| Compound | Symmetry | Case | Theory | Remark | Spin magnetic moment in the -2 charge state [μB] |
|---|---|---|---|---|---|
| monoclinic HfO2 | P21/c | Sr on Hf's site next to Sr on Hf's site | HSE06 | the host may rearrange around Sr_Hf–Sr_Hf(-2) | 0 |